Ga₃SiCN₃ (space group Pm) / GGA-PBEsol (remark: without LO-TO splitting) / highest optical phonon frequency at Γ: 792 cm-1